compound	space group	theory	electronic part of the relative permittivity at the r²SCAN level
In3AlN4	Cm	r2SCAN meta-GGA	6.69